Computed values

crystal & space group & case & method & remark & site-projected net spin of p character (PAW sphere) [electrons] \\
\hline
monoclinic HfO2 & P21/c & Al on Hf's site next to interstitial Cu, charge -1, spin 1/2, about C1 symmetry, nucleus: O with 4 Hf at 2.13 to 2.28 Å, 3.04 Å from the atom with the most spin & HSE06 & this charge is never the stable one & 0.028 \\
monoclinic O2Zr & - & (La_{Zr} + N_{O}) complex, charge -1, spin 1/2, on the O site with 4 Zr at a mean 2.21 Å, about C1 symmetry, nucleus: O with 3 Zr at 2.05 to 2.17 Å, 2.85 Å from the atom with the most spin & HSE06 & this charge is never the stable one & 0.023 \\
alpha-Al2O3 & - & (La_{Al} + La_{Al}) complex, charge -1, spin 1/2, about C1 symmetry, nucleus: O with 3 Al at 1.81 to 2.01 Å and 1 La at 2.45 Å, 2.45 Å from the atom with the most spin & HSE06 & - & 0.013 \\